| crystal | space group | system | functional | radial distance R of the 2 nearest Al atoms from P [Å] | P–Al stretching force constant for the 2 nearest Al neighbors [eV/Å²] | P–Al distance (3rd to 4th nearest Al atoms) [Å] | radial force constant per pair for the 3rd to 4th shortest P–Al distances [eV/Å²] |
|---|---|---|---|---|---|---|---|
| α-Al2O3 | R-3c | P on O's site, neutral, 1 unpaired electron | HSE06 | 2.10 | 18.9 | 2.23 | 10.0 |